DFT results

compound  symmetry  case  theory  remark  result
YLuSi2O7  C2/m, No. 12  -1.5% (100) biaxial strain, out-of-plane dimension fixed  r2SCAN+rVV10  -  directionally averaged hole effective mass (harmonic mean) 2.785 m_e
SnPtS4  P3m1, No. 156  +1.6% (0001) biaxial strain  WC  doubtful  directionally averaged hole effective mass (harmonic mean) 1.104 m_e
In3P2As  Cc, No. 9  -  DFT-PBEsol  doubtful: the gap is so narrow that the bands may be inverted  directionally averaged hole effective mass (harmonic mean) 0.053 m_e
Pb2HfTiO6  Pmm2  -1.2% biaxial strain in the (100) plane  DFT-PBE  -  directionally averaged hole effective mass (harmonic mean) 0.532 m_e
SrPbZrTiO6  Pmm2, No. 25  +1.5% axial strain in the [001] direction  DFT-PBE  -  directionally averaged hole effective mass (harmonic mean) 0.581 m_e; strain energy per atom 0.347 meV per atom; axial stress under uniaxial loading (tensile positive) 0.683 GPa
ordered In1.5Al0.5O3  Cm, No. 8  -  DFT-PBEsol  -  directionally averaged hole effective mass (harmonic mean) 1.515 m_e
thortveitite-type indium germanate  -  -2.4% axial strain in the [001] direction  PBE+D3  -  directionally averaged hole effective mass (harmonic mean) 1.228 m_e
delafossite AgTaN2  R-3m, No. 166  -1% (0001) biaxial strain  DFT-r2SCAN  -  directionally averaged hole effective mass (harmonic mean) 0.350 m_e; strain energy per atom 3.831 meV per atom; mean in-plane stress (negative in compression) -4.377 GPa